First-principles data

Task: estimate the DFT-HSE06 result for the (110) face of Ta3MoN4 in P2/m, monoclinic (5.0 Å film).
Answer: work function φ 4.63 eV

Q: What does DFT-HSE06 give for the (001) face of MgZrSb in I4/mmm, tetragonal (22.1 Å film) (remark: doubtful)?
A: The work function φ is 3.51 eV.

Q: What does DFT-r2SCAN give for the (100) face of Au3Ag2Sn2 in C2/m, monoclinic (9.9 Å film)?
A: The work function φ is 4.33 eV.

Task: estimate the DFT-r2SCAN result for the (11-20) face of MgZnGa in P-6m2, hexagonal (8.7 Å film).
Answer: work function φ 4.30 eV